DFT results

Within r2SCAN meta-GGA, Pd₃Be (space group Cmcm) is found to have an electric field gradient (EFG) V_zz at beryllium nuclei of -0.06 ×10²¹ V/m², a Be quadrupolar asymmetry parameter η_Q of 0.34, a magnitude of C_Q(Be) of 0.075 MHz and a highest Be NQR frequency of 0.038 MHz.